a free-standing (101) film of 6 cation layers cut from tetragonal (P42/nmc) ZrO2, indexed on a 3.6 × 3.6 × 5.2 Å cell, with 2 H2O taken up on each face, doped with 2 La for Zr and 1 O vacancy per 45 Å² cell, dopants in the middle layers
functional: LDA on r2SCAN+rVV10 geometries
remark: not checked against measurements
ΔE_sol(La) (hex. La2O3 in, monoclinic ZrO2 out): 0.014 eV per La

a free-standing (111) film of 6 cation layers cut from monoclinic (P21/c) Hf0.5Zr0.5O2, Hf and Zr in alternate planes, bare, doped with 2 La for Hf and 1 O vacancy per 49 Å² cell, dopants in the outermost cation layer
functional: r2SCAN+rVV10
remark: not checked against measurements
ΔE_sol(La) (hex. La2O3 in, monoclinic HfO2 out): -0.791 eV per La
E_vac offset change vs. undoped film (dopant-side face − far face): -0.59 eV

a free-standing (001) film of 6 cation layers cut from monoclinic (P21/c) HfO2, 2×1 cell, bare, doped with 1 La for Hf and 1 F for O per 53 Å² cell, dopants in the outermost cation layer
functional: r2SCAN+rVV10
remark: not checked against measurements
solution energy of La taking up hexagonal La2O3 and HF and giving off monoclinic HfO2 and H2O: -3.016 eV per La
E_vac offset change vs. undoped film (dopant-side face − far face): -1.04 eV